Computed values

r²SCAN+rVV10 run on a free-standing (100) film of 3 cation layers cut from monoclinic (P21/c) Hf0.5Zr0.5O2, Hf and Zr in alternate planes, bare (remark: not checked against measurements; it may have no barrier to the lower form; only metastable) finished: average M–O_2c bond length at the higher-vacuum-level surface = 1.97 angstrom, average Bader charge of 2-fold cation-coordinated oxygen at the higher-vacuum-level surface = -1.21 e, average M–O_4c bond length at the higher-vacuum-level surface = 2.26 angstrom, average Bader charge of 4-fold cation-coordinated oxygen at the higher-vacuum-level surface = -1.37 e
r²SCAN+rVV10 run on m-ZrO₂ (001) slab in vacuum (P21/c, 5 cation layers), pristine surface (remark: not checked against measurements) finished: average bond length d_avg of surface O coordinated to 2 metal atoms = 2.04 angstrom, Bader partial charge averaged over surface oxygen atoms bridging 2 cations = -1.27 e, average bond length d_avg of surface O coordinated to 3 metal atoms = 2.07 angstrom, Bader partial charge averaged over surface oxygen atoms bridging 3 cations = -1.29 e, average bond length d_avg of surface O coordinated to 4 metal atoms = 2.26 angstrom, Bader partial charge averaged over surface oxygen atoms bridging 4 cations = -1.37 e
r²SCAN+rVV10 run on Pbcn HfO₂ (001) slab in vacuum (6 cation layers), indexed in a 4.9 × 5.7 × 5.2 Å basis, double-sided H₂O adsorption, 1 per side per 28 Å² cell (remark: not checked against measurements) finished: average bond length d_avg of surface O coordinated to 2 metal atoms = 1.96 angstrom, Bader partial charge averaged over surface oxygen atoms bridging 2 cations = -1.26 e, average bond length d_avg of surface O coordinated to 3 metal atoms = 2.11 angstrom, Bader partial charge averaged over surface oxygen atoms bridging 3 cations = -1.35 e, average M–OH bond length for surface OH coordinated to 1 cation = 2.03 angstrom, average Bader charge per surface OH with 1 cation neighbor = -0.68 e